Calculated properties

At the G0W0@ωB97X-D3(BJ)//ωB97X-D3(BJ) level, gaseous Hf(MeCp)(NMe2)2 (name: bis(dimethylamido)(methylcyclopentadienyl)hafnium) (remark: not checked against measurements) shows an ionization energy of occupied level 19, counted from the highest, degenerate levels grouped of 19.6 eV, an ionization energy of occupied level 20, counted from the highest, degenerate levels grouped of 21.3 eV, an ionization energy of occupied level 21, counted from the highest, degenerate levels grouped of 22.4 eV, an ionization energy of occupied level 22, counted from the highest, degenerate levels grouped of 23.8 eV, an ionization energy of occupied level 23, counted from the highest, degenerate levels grouped of 26.7 eV and an ionization energy of occupied level 24, counted from the highest, degenerate levels grouped of 26.9 eV.